ferroelectric orthorhombic hafnium oxide, Si<sub>Hf</sub>-O<sub>i</sub> associate
functional: r2SCAN
remark: the host may rearrange around O_i(+2)
pairing energy for (Si<sub>Hf</sub>-O<sub>i</sub>)<sup>••</sup> formed from Si<sub>Hf</sub><sup>×</sup> + O<sub>i</sub><sup>••</sup> (positive means attraction): 1.31 eV